First-principles data

formula & symmetry & theory & result \\
\hline
FeCoB2 & Pmc21 & r2SCAN meta-GGA & α$_V$/3 at 300 K (r2SCAN, full QHA) 9.4 ppm/K; fraction of the positive contribution to thermal expansion canceled by modes with negative Grüneisen parameters at 300 K (r2SCAN) 0.00 % \\
HgAl$_2$SiSb$_4$ & I$\bar{4}$2m, tetragonal & r2SCAN meta-GGA & α$_V$/3 at 300 K (r2SCAN, full QHA) 6.3 ppm/K; fraction of the positive contribution to thermal expansion canceled by modes with negative Grüneisen parameters at 300 K (r2SCAN) 12 % \\
HfGeO$_4$ & I4$_1$/amd, tetragonal & r2SCAN meta-GGA & α$_V$/3 at 300 K (r2SCAN, full QHA) 2.8 ppm/K; fraction of the positive contribution to thermal expansion canceled by modes with negative Grüneisen parameters at 300 K (r2SCAN) 20 % \\
Sc$_2$PS & R$\bar{3}$m, rhombohedral & r2SCAN meta-GGA & α$_V$/3 at 300 K (r2SCAN, full QHA) 11.0 ppm/K; fraction of the positive contribution to thermal expansion canceled by modes with negative Grüneisen parameters at 300 K (r2SCAN) 0.00 % \\
Nd$_2$Zn$_6$Ge$_3$ & P$\bar{6}$2m, hexagonal & r2SCAN meta-GGA & α$_V$/3 at 300 K (r2SCAN, full QHA) 18.4 ppm/K; fraction of the positive contribution to thermal expansion canceled by modes with negative Grüneisen parameters at 300 K (r2SCAN) 0.00 %; Young's modulus times the square of the r2SCAN mean linear thermal expansion coefficient at 300 K 39.3 J/(m³ K²) \\
DyYbMg$_4$Cd$_2$ & P$\bar{4}$m2, tetragonal & r2SCAN meta-GGA & α$_V$/3 at 300 K (r2SCAN, full QHA) 20.8 ppm/K; fraction of the positive contribution to thermal expansion canceled by modes with negative Grüneisen parameters at 300 K (r2SCAN) 0.00 %; Young's modulus times the square of the r2SCAN mean linear thermal expansion coefficient at 300 K 25.8 J/(m³ K²) \\
LiPd$_2$Be$_{15}$ & P$\bar{6}$m2, hexagonal & r2SCAN meta-GGA & α$_V$/3 at 300 K (r2SCAN, full QHA) 11.9 ppm/K; fraction of the positive contribution to thermal expansion canceled by modes with negative Grüneisen parameters at 300 K (r2SCAN) 0.00 % \\
Lu$_3$Au$_3$Bi$_4$ & I$\bar{4}$3d, cubic & r2SCAN meta-GGA & α$_V$/3 at 300 K (r2SCAN, full QHA) 17.1 ppm/K; fraction of the positive contribution to thermal expansion canceled by modes with negative Grüneisen parameters at 300 K (r2SCAN) 0.00 % \\